DFT results

We ran rev-vdW-DF2 on the band of the free N-H stretch of hydrogen-bonded NH2 bonded to Hf and Si (one mode per cell) at the reacting site before the step N-HfCl2(NH2)* + NH3 → N-HfCl(NH2)2* + HCl (earlier: HfCl4 binds at N-H and loses Cl as HCl, then NH3 replaces the grafted group's Cl with NH2, releasing HCl) on β-Si3N4(0001) covered with NH2 (6.0 nm⁻²) and NH (6.0 nm⁻²) (1.5 nm² cell) and found that its average bond length for the stretching mode is 1.030 angstrom.
When the band of the antisymmetric Zn-O stretch of O bonded to two Zn and Zr (one mode per cell) at the reacting site before the step O-ZrCl3* + H2O → O-ZrCl2(OH)* + HCl (earlier: ZrCl4 binds at O-H and loses Cl as HCl) on OH-terminated amorphous InGaZnO4 (6.9 OH nm⁻²) (1.2 nm² cell) is calculated with r²SCAN+rVV10 (remark: one small patch, and a learned potential made the glass; other bonds also changed, which the equation doesn't show), the average bond length for the stretching mode is 1.990 angstrom and the k_∥ (Cartesian, interatomic, along the bond) is 4.8 eV/Å².
We ran r²SCAN+rVV10 on the band of the Si-O stretch of O bonded to Si and Zn (mixed with the Zn-O stretch of O bonded to Si and Zn; one mode per cell) at the reacting site before the step Zn-O-H* + HfCl4 → Zn-O-HfCl3* + HCl (earlier: ZnMe2 binds at O-H and loses Me as CH4, then H2O replaces the grafted group's Me with OH, releasing CH4) on α-cristobalite SiO2(101) slab bearing 4.9 single silanols (≡Si-OH) per square nanometer of surface (1.6 nm² cell) and found that its average bond length for the stretching mode is 1.587 angstrom, its k_∥ (Cartesian, interatomic, along the bond) is 32.7 eV/Å² and its portion of the band attributable to the stated motion is 77 %.
We ran DFT-PBEsol on the band of the Al-O stretch of OH bonded to Al (5 modes per cell) on hydroxylated α-Al2O3(1-102) surface with 4.1 terminal and 4.1 bridging OH groups per nm² (1.2 nm² cell) and found that its average bond length for the stretching mode is 1.811 angstrom.
When the band of the C-H stretch of CH3 bonded to C (the lower in wavenumber of 2 such; one mode per cell) at the reacting site after the step AlMe2(OiPr) → AlMe(OiPr)* + Me* on Ru(0001) (clean) (1.0 nm² cell) is calculated with DFT-PBEsol (remark: the product may have lower forms), the average bond length for the stretching mode is 1.117 angstrom.
When the band of the Ge-Si stretch of SiH bonded to two Cl and Ge (one mode per cell) at the reacting site after the step SiH2Cl2(g) → SiHCl2* + H* (at two bonded surface atoms (bare Ge and bare Ge)) on otherwise hydrogen-covered silicon (110) face (1.3 nm² cell) is calculated with DFT-PBEsol (remark: the product may have lower forms), the average bond length for the stretching mode is 2.400 angstrom.
We ran rev-vdW-DF2 on the band of the symmetric N-C stretch of CH3 bonded to N (3 modes per cell) at the reacting site after the step N-H* + Hf(NMe2)4 → N-Hf(NMe2)3* + HNMe2 on AlN(10-10), with one NH2 on each top Al and one H on each top N (0.9 nm² cell) (remark: the product may have lower forms) and found that its average bond length for the stretching mode is 1.453 angstrom.
We ran DFT-PBEsol on the band of the C-H stretch of CH3 bonded to Al and Mo (the lower in wavenumber of 2 such; one mode per cell) at the reacting site after the step AlMe3 → AlMe2* + Me* on bare Mo(110) (1.1 nm² cell) (remark: the product may have lower forms) and found that its average bond length for the stretching mode is 1.142 angstrom.
When the band of the Ge-Si stretch of SiH2 bonded to C and Ge (one mode per cell) at the reacting site after the step SiH3CH3(g) → SiH2CH3* + H* (at the two atoms of one dimer (bare Ge and bare Ge)) on clean Ge(001)-(2×1) surface (2.6 nm² cell) is calculated with DFT-PBEsol (remark: the product may have lower forms), the average bond length for the stretching mode is 2.384 angstrom.
We ran rev-vdW-DF2 on the band of the symmetric N-C stretch of CH3 bonded to N (one mode per cell) at the reacting site after the step SiMe3(NMe2) → SiMe3* + NMe2* on Au(111) (clean) (1.2 nm² cell) (remark: the real surface's full reconstruction is left out; the product may have lower forms) and found that its average bond length for the stretching mode is 1.464 angstrom.
We ran r²SCAN+rVV10 on the band of the Si-O stretch of OH bonded to Hf and Si (2 modes per cell) at the reacting site after the step O-H* + HfCl4 → O-HfCl3* + HCl on 4H-SiC(0001) slab with one OH adsorbed on every first-layer Si atom (1.0 nm² cell) (remark: an idealized termination; the product may have lower forms) and found that its average bond length for the stretching mode is 1.698 angstrom and its k_∥ (Cartesian, interatomic, along the bond) is 17.0 eV/Å².
When the band of the antisymmetric C-H stretch of CH3 bonded to C (6 modes per cell) at the reacting site after the step Si-H* + Hf(NEtMe)4 → Si-Hf(NEtMe)3* + HNEtMe on Si0.5Ge0.5(100)-(2×1), with one H on each dimer atom (1.2 nm² cell) is calculated with rev-vdW-DF2 (remark: one random arrangement of the alloy; the product may have lower forms), the average bond length for the stretching mode is 1.102 angstrom.